Calculated properties

Task: estimate the PBEsol result for a neutral In interstitial in Sc3Ru2In3 (P31m) (24-atom cell).
Answer: electronic density of states near the Fermi level (within about 0.4 eV) 0.681 states/eV per atom

Q: What does HSE06 give for Zr2AuC (Cmcm)?
A: The electronic density of states near the Fermi level (within about 0.2 eV) is 0.434 states/eV per atom.

Q: What does HISS give for KTe2Tl (I4/mcm, tetragonal)?
A: The theoretical largest E_g near the Fermi energy is 1.061 eV and the theoretical E_LUMO − E_HOMO is 1.061 eV.

Q: What does HSE06 give for CdHg4S4Se (P1, triclinic) (remark: doubtful: it includes the strain energy of another functional's geometry)?
A: The E_mix (ref. CdHg4Se5 and CdHg4S5, both I-4) is 3.053 meV atom⁻¹.

Q: What does MVS give for Co4GeSi (Pmn2_1, orthorhombic)?
A: The electronic density of states near the Fermi level (within about 0.4 eV) is 0.892 states/eV per atom, the spin polarisation in the vicinity of the Fermi level is -59.70 % and the largest atomic spin magnetic moment is 1.162 Bohr magnetons.

Q: What does HLE17 give for manganese incorporated on the aluminum sublattice (site 1 of 2) in Al4O7Sr (C2/c, monoclinic) (1 in every 8 substituted)?
A: The total magnetic moment per cell is 3.997 Bohr magnetons and the largest atomic spin magnetic moment is 3.813 Bohr magnetons.

Q: What does AM05 give for Au5In2 (C2/c)?
A: The theoretical E_gap is 0.00 eV.

Task: estimate the r²SCAN result for Lu substituting for Y (15-fold site) in Y5Si3 (P63/mcm) (1 in 20).
Answer: unit-cell edge length a 8.443 Å, c-axis lattice parameter 6.392 Å, mean distance between the dopant and its 15 nearest neighbours 3.492 Å and relative change in volume per atom -0.456 %